DFT results

When Nb5CrC3N3 (P3m1) is calculated with PET-OMat-S (machine-learned potential) (remark: without LO-TO splitting), the maximum zone-center phonon frequency (no LO-TO splitting) is 678 cm-1.